Computed values

[DFT-HSE06] interstitial C near the interface of nitrided SiO2 on the polar faces of 4H-SiC, 0.4 Å into the 4H-SiC from interface 1, the Si face, (0001), of 4H-SiC against nitrided SiO2, bonded to 4 Si at charge +2, bonded to 4 Si at charge -2 (remark: one site in one model; the defect moves or rebonds away from this site; this method missed its lab check): A_iso(C-13) at the site of maximum spin density, q = +1 = 50.8 MHz
[DFT-HSE06] defect complex of C_O and H near the interface of amorphous Al2O3 on amorphous InGaZnO4, distance from interface 1 into the amorphous InGaZnO4: 1.2 Å (remark: one site in one model; the passivant doesn't stay bonded at the defect; this method missed its lab check): A_iso(C-13) at the site of maximum spin density, q = +2 = 57.5 MHz